crystal; symmetry; functional; remark; result
Heusler NbRu2Ga; Fm-3m; HSE12s; -; V/N 14.3 Å^3/atom
LaGa2Cu3O6; No. 12; DFT-HSE06; doubtful: the cell and its end members may not have kept one structure; mixing energy relative to LaCuO2 and GaCuO2 in the R-3m structure 98.82 meV/atom
Ti3Ta6Mo2W; No. 71; SOGGA; doubtful: it includes the strain energy of another functional's geometry; mixing energy relative to TiTa2Mo and TiTa2W in the Immm structure 0.546 meV/atom
ZnCd5S4Te2; No. 1; PBEsol+D3(BJ); -; computed band gap Eg 0.42 eV